DFT results

1. (10-15)/[1-210] STGB of close-packed hexagonal Ru, uniaxial tension normal to the boundary at 0 K, in-plane lattice fixed, 60-site bicrystal, narrowest width 2.7 Å, boundary spacing 12 Å, 450 eV plane-wave cutoff, strain relative to the clean bicrystal's length: r2SCAN Ru–Ru distance across the most strained bond at 0% strain 2.93 Å, largest void radius at 0% strain (measured to the nearest nucleus) 2.1 Å